First-principles data

We ran DFT (r2SCAN) on tetragonal Ir2MgSi2 [P4/nmm] and found that its intensity reflection coefficient at 450 nm is 56 %, its intensity reflection coefficient at 550 nm is 54 %, its intensity reflection coefficient at 633 nm is 57 % and its intensity reflection coefficient at 650 nm is 57 %.
When Ag3BiSe3 [R-3] is calculated with r²SCAN+rVV10 shifted to the HSE06 gap, the n(0) is 3.73, the high-frequency dielectric constant ε_∞ is 13.9, the index of refraction n for 589 nm light is 5.26, the birefringence Δn at long wavelengths is 0.130, the birefringence at a wavelength of 589 nm is 0.837 and the direct absorption onset at α = 1 μm⁻¹ is 1.61 eV.
When rhombohedral V7Ta6 [R-3m] is calculated with DFT (r2SCAN), the DOS at E_F with SOC is 0.97 per eV per atom and the cohesive energy with SOC is 6.06 eV per atom.
When tetragonal AlAu8 [I4/mmm] is calculated with DFT (r2SCAN), the electronic DOS at the Fermi energy is 0.29 per eV per atom.
When hexagonal PbAgPr [P63mc] is calculated with DFT (r2SCAN), the intensity reflection coefficient at 450 nm is 48 %, the intensity reflection coefficient at 550 nm is 54 %, the intensity reflection coefficient at 633 nm is 56 % and the intensity reflection coefficient at 650 nm is 57 %.
We ran DFT (r2SCAN) on orthorhombic SnAgYS4 [Imma] and found that its minimum silver–sulfur bond distance d_min is 2.53 Å, its minimum tin–sulfur bond distance d_min is 2.56 Å and its minimum yttrium–sulfur bond distance d_min is 2.72 Å.
We ran r²SCAN shifted to the HSE06 gap on monoclinic Fr2SiB4O9 [C2] and found that its direct absorption onset at α = 1 μm⁻¹ is 7.00 eV, its computed energy difference ΔE (absorption onset minus band gap) is 0.96 eV, its direct absorption onset at α = 10 μm⁻¹ is 8.26 eV, its absorption coefficient at 589 nm from direct transitions is 0.00 per μm and its ideal solar cell efficiency η (thickness L = 0.5 μm, direct absorption) is 0.0 %.
When orthorhombic PdNb3C [Cmcm] is calculated with DFT (r2SCAN), the Nb 4d PDOS at E_F (states/eV/Nb atom) is 0.96, the Pd 4d PDOS at E_F (states/eV/Pd atom) is 0.39 and the C 2p PDOS at E_F (states/eV/C atom) is 0.079.
We ran r²SCAN+rVV10 shifted to the HSE06 gap on orthorhombic TaCs5O4F2 [Amm2] and found that its direct absorption onset at α = 1 μm⁻¹ is 5.86 eV, its computed energy difference ΔE (absorption onset minus band gap) is 0.72 eV, its direct absorption onset at α = 10 μm⁻¹ is 6.87 eV, its absorption coefficient at 589 nm from direct transitions is 0.00 per μm and its ideal solar cell efficiency η (thickness L = 0.5 μm, direct absorption) is 0.0 %.
When KZnSb [P63/mmc] is calculated with r²SCAN+rVV10, the average K Bader charge is 0.77 e, the average Zn Bader charge is 0.17 e and the average Sb Bader charge is -0.95 e.
We ran DFT (r2SCAN) on LaNiSn2 [Cmcm] and found that its real part of the dielectric constant at a wavelength of 633 nm is 1.9 and its ε_2 at 633 nm is 17.
When orthorhombic InNi2Y6 [Immm] is calculated with DFT (r2SCAN), the intensity reflection coefficient at 450 nm is 48 %, the intensity reflection coefficient at 550 nm is 52 %, the intensity reflection coefficient at 633 nm is 57 % and the intensity reflection coefficient at 650 nm is 58 %.